Simulation summary

Q: What does r2SCAN meta-GGA give for Ga-on-Al substitutional defect near the amorphous Al$_{2}$O$_{3}$/amorphous In$_{3}$GaZn$_{2}$O$_{8}$ heterointerface (5-coordinated site (all O) in amorphous Al$_{2}$O$_{3}$, 0.6 Å away from interface 2) (remark: one site in one model; shallow levels aren't counted)?
A: The equilibrium charge state over the entire bandgap of amorphous In$_{3}$GaZn$_{2}$O$_{8}$ is 0.00 e.